Calculated properties

With EAM (force field), we obtain for D019 WCo3 (No. 194) (uniaxial strain ε = -1% along [0001]) (remark: without LO-TO splitting) a top zone-centre optical mode of 307 cm^-1.
With SevenNet-l3i5 (machine-learned potential), we obtain for PbSc2RuO6 (No. 146) ((0001)-plane biaxial strain: +2%) (remark: without LO-TO splitting) a top zone-centre optical mode of 565 cm^-1.